According to DFT (LDA), PbCdI4 (C2/m) has a mean electron mass of 0.38 electron masses. At the hybrid DFT (HSE06) level, O4SrTe (P2/c) shows a mean electron mass of 0.52 electron masses. At the DFT (LDA) level, As2OSe2 (C2/m) shows a mean electron mass of 0.42 electron masses. At the HLE17 level, CdHgMg2Se4 (I-4) shows a mean electron mass of 0.21 electron masses. At the vdW-DF-cx level, ordered MgAs1.75P0.25 (P1) shows a mean electron mass of 0.47 electron masses. According to r2SCAN+rVV10, a sheet of HfSnS4 (C2/c) (1 layer) has a mean electron mass of 0.47 electron masses. According to HISS, Cu2HfSSe2 (C2/m) has a mean electron mass of 0.84 electron masses. At the HSE12s level, a two-dimensional structure of Mo2S5TeW (Cm) (3 layers) (remark: doubtful: the gap is so narrow that the bands may be inverted) shows a mean electron mass of 0.42 electron masses. At the hybrid DFT (HSE06) level, CaO5Se2 (C2/c) shows a mean electron mass of 2.58 electron masses. At the TASK level, Br6Li2Pd (P-31m) shows a mean electron mass of 3.38 electron masses. At the HISS+SOC level, MgSe3TeZn3 (R3m) shows a mean electron mass of 0.16 electron masses. According to BEEF-vdW, PbSe5Sr4 (I4/m) has a mean electron mass of 0.26 electron masses. According to HSE06+D3, PSi (R3m) has a mean electron mass of 0.31 electron masses. At the DFT (r2SCAN) level, K2S3Se5Sn4 (P1) shows a mean electron mass of 0.64 electron masses. According to OFR2, Br2Cl4KMgSb (C2) (remark: doubtful) has a mean electron mass of 1.08 electron masses. According to r2SCAN+rVV10, CaSe4Y2 (Imma) has a mean electron mass of 0.40 electron masses. At the DFT-PBEsol level, Ca2ZrSnN4 (P2/m) shows a mean electron mass of 0.40 electron masses. According to rVV10, a sheet of Sn3Pt2S10 (C2/m) (1 layer) (remark: doubtful) has a mean electron mass of 0.62 electron masses. According to DFT-PBEsol, AgCaLaTe3 (P21/m) has a mean electron mass of 0.36 electron masses. At the MS-PBEl level, GeInS3 (C2/m) shows a mean electron mass of 0.32 electron masses. According to DFT-PBEsol, Ra2Na3AgSi2S8 (P2) has a mean electron mass of 0.27 electron masses. According to DFT (r2SCAN), LaN2OTa (Pmc21) has a mean electron mass of 0.56 electron masses. According to PBEsol+D3(BJ), K2S4SrZn2 (C2/m) has a mean electron mass of 0.28 electron masses. According to DFT (LDA), a two-dimensional structure of Se2Te (C2) (1 layer) (remark: doubtful) has a mean electron mass of 0.49 electron masses.